| formula | space group | system | method | remark | result | experimental value |
|---|---|---|---|---|---|---|
| GaAlBN3 | P3m1, trigonal | under an applied pressure of 1.5 GPa | GLLB-SC | - | directional harmonic mean hole mass ⟨1/mh*⟩⁻¹ 0.800 mₑ | - |
| YGa2AlN4 | Pm, monoclinic | - | GGA-PBEsol | - | directional harmonic mean hole mass ⟨1/mh*⟩⁻¹ 1.742 mₑ | - |
| TiO2 | P42/nmc | at 16 GPa | GFN1-xTB (tight binding) | doubtful: it relaxed to a cell whose proportions differ from the given one's by over 8% | directional harmonic mean hole mass ⟨1/mh*⟩⁻¹ 2.245 mₑ | TiO2 (anatase, I41/amd) at ambient pressure: hole mass = 0.8 m_e (298 K) |
| SnCdO2 | P4mm | - | PBE+D3(BJ) | - | directional harmonic mean hole mass ⟨1/mh*⟩⁻¹ 0.738 mₑ | - |
| MgCd2HgTe4 | Cm, monoclinic | uniaxially strained by -2.4% along [001] | WC | - | directional harmonic mean hole mass ⟨1/mh*⟩⁻¹ 0.163 mₑ; elastic strain energy 2.129 meV atom⁻¹; uniaxial stress (tension positive) -0.772 GPa | - |
| La4Zr3O12 | R-3, rhombohedral | (10-10) in-plane biaxial strain of +0.8% | GGA-PBE | - | directional harmonic mean hole mass ⟨1/mh*⟩⁻¹ 1.203 mₑ; elastic strain energy 1.049 meV atom⁻¹; average in-plane stress (tensile positive) 1.712 GPa | - |
| zinc-blende AlP | F-43m | - | GGA-PBE | - | directional harmonic mean hole mass ⟨1/mh*⟩⁻¹ 0.347 mₑ | - |
| AlIn3PAs3 | Pm, monoclinic | under an applied pressure of 6 GPa | LAK | - | directional harmonic mean hole mass ⟨1/mh*⟩⁻¹ 0.218 mₑ | - |
| MoO3 (molybdic anhydride) | - | 2D slab, under an in-plane biaxial strain of +1.5% | GGA-PBEsol | - | directional harmonic mean hole mass ⟨1/mh*⟩⁻¹ 1.216 mₑ; elastic strain energy 3.145 meV atom⁻¹; average in-plane stress (tensile positive) 2.306 N/m | - |
| Sc2GeSiO7 | Cm, monoclinic | - | revPBE | doubtful | directional harmonic mean hole mass ⟨1/mh*⟩⁻¹ 2.977 mₑ | - |
| MgAlSe2I | P2/m, monoclinic | - | GGA-PBEsol | doubtful | directional harmonic mean hole mass ⟨1/mh*⟩⁻¹ 0.708 mₑ | - |
| Zn2GaAl3O8 | Cm, monoclinic | (100) in-plane biaxial strain of +2.4% | GGA-PBEsol | doubtful | directional harmonic mean hole mass ⟨1/mh*⟩⁻¹ 1.460 mₑ | - |
| YGa2N3 | P-3m1, trigonal | using the YSc2N3 cell parameters | r²SCAN+rVV10 | - | directional harmonic mean hole mass ⟨1/mh*⟩⁻¹ 0.652 mₑ | - |
| BaAg2SnS4 | I222, orthorhombic | under +6.75% shear between [100] and [010] | GGA-PBE | - | directional harmonic mean hole mass ⟨1/mh*⟩⁻¹ 0.478 mₑ; elastic strain energy 5.505 meV atom⁻¹; shear stress component 0.996 GPa | - |
| K3Cl2Br | P-3m1 | - | PBE+D3(BJ) | - | directional harmonic mean hole mass ⟨1/mh*⟩⁻¹ 1.299 mₑ | - |
| ordered In1.5Al0.5O3 | Cm, monoclinic | - | r²SCAN+D3(BJ)-ATM | - | directional harmonic mean hole mass ⟨1/mh*⟩⁻¹ 1.467 mₑ | - |
| MgO | Fm-3m | +2.4% biaxial strain in the (001) plane | PBEsol+D3(BJ) | - | directional harmonic mean hole mass ⟨1/mh*⟩⁻¹ 0.826 mₑ; elastic strain energy 10.33 meV atom⁻¹; average in-plane stress (tensile positive) 7.564 GPa | - |
| ScAlO3 (scandium orthoaluminate) | Cm, monoclinic | [001] axis strained by -3.6%, remaining dimensions unchanged | GGA-PBEsol | - | directional harmonic mean hole mass ⟨1/mh*⟩⁻¹ 2.857 mₑ; elastic strain energy 10.79 meV atom⁻¹; uniaxial stress (tension positive) -7.440 GPa | - |
| SnSiGeO6 | P1 | -3% biaxial strain in the (001) plane | r²SCAN | doubtful | directional harmonic mean hole mass ⟨1/mh*⟩⁻¹ 4.764 mₑ | - |
| Pb3ZnO4 | Cm, monoclinic | - | DFT-LDA | - | directional harmonic mean hole mass ⟨1/mh*⟩⁻¹ 0.469 mₑ | - |
| 2H-SiC | P63mc | -1.5% uniaxial strain along [0001], other dimensions held | WC | - | directional harmonic mean hole mass ⟨1/mh*⟩⁻¹ 0.622 mₑ; elastic strain energy 4.148 meV atom⁻¹; uniaxial stress (tension positive) -8.414 GPa | unstrained SiC (phase not stated): hole mass = 1 m_e |
| IrHf2NbO8 | Cmm2, orthorhombic | [100] axis strained by +2.4%, remaining dimensions unchanged | DFT-LDA | - | directional harmonic mean hole mass ⟨1/mh*⟩⁻¹ 1.452 mₑ; elastic strain energy 9.570 meV atom⁻¹; uniaxial stress (tension positive) 11.11 GPa | - |
| Sb2AsPO10 | C2 | -2.25% uniaxial strain along [001], other dimensions held | revPBE+D3(BJ) | - | directional harmonic mean hole mass ⟨1/mh*⟩⁻¹ 2.626 mₑ | - |
| h-BN | P63/mmc | - | rev-vdW-DF2 | doubtful | directional harmonic mean hole mass ⟨1/mh*⟩⁻¹ 0.957 mₑ | - |
| ordered In0.25Al0.75As | P-43m, cubic | - | RPBE | - | directional harmonic mean hole mass ⟨1/mh*⟩⁻¹ 0.196 mₑ | - |
| Sn2GeSiO8 | Pmmm, orthorhombic | under +4.5% shear between [010] and [100] | GGA-PBEsol | - | directional harmonic mean hole mass ⟨1/mh*⟩⁻¹ 1.638 mₑ; elastic strain energy 8.668 meV atom⁻¹; shear stress component 5.892 GPa | - |
| BiOBr (bismuth(III) oxybromide) | Pnma, orthorhombic | - | PBEsol+D3 | - | directional harmonic mean hole mass ⟨1/mh*⟩⁻¹ 1.047 mₑ | - |
| ordered Mg0.8Zn0.2Se | C2/m, monoclinic | - | r²SCAN | - | directional harmonic mean hole mass ⟨1/mh*⟩⁻¹ 0.552 mₑ | - |
| pyrite-type ruthenium(IV) sulfide | Pa-3, cubic | under an applied pressure of 3 GPa | r²SCAN | - | directional harmonic mean hole mass ⟨1/mh*⟩⁻¹ 0.958 mₑ | - |
| GeSi13 | R3, rhombohedral | - | SCAN | - | directional harmonic mean hole mass ⟨1/mh*⟩⁻¹ 0.225 mₑ | - |
| ZnAl2P2I2 | C2, monoclinic | (001) in-plane biaxial strain of +1% | GGA-PBE | - | directional harmonic mean hole mass ⟨1/mh*⟩⁻¹ 0.769 mₑ; elastic strain energy 1.283 meV atom⁻¹; average in-plane stress (tensile positive) 0.746 GPa | - |
| La3NbO7 | Cmcm | -4.5% uniaxial strain along [100], other dimensions held | GGA-PBE | - | directional harmonic mean hole mass ⟨1/mh*⟩⁻¹ 2.564 mₑ; uniaxial stress (tension positive) -11.64 GPa | - |